First-principles data

DFT-r2SCAN predicts that the (11-20) facet of hexagonal Laves phase ZrAl2 has a surface energy of 1.72 J/m².
HSE06 (on a learned potential's structures, which DFT didn't relax again where its forces were small, with any size correction from that potential's own relaxations, and in HSE06's lattice) predicts that tetragonal rutile SnO2 (ion: Cu, by: interstitial, directions: 1) (remark: here with no correction for the supercell's size) has a migration barrier for interstitial Cu along the easiest path, by HSE06 of 0.04 eV.
DFT-r2SCAN gives triclinic Ga12O17 (space group P-1) a net moment of 0.00 μB per atom.
DFT-r2SCAN gives orthorhombic Y5RhSn4 (space group Cmcm) a density of 6.39 g/cm³, an energy above competing phases of 74 meV/atom, a cohesive energy of 4.74 eV/atom and a states at Fermi level of 0.64 per eV per atom.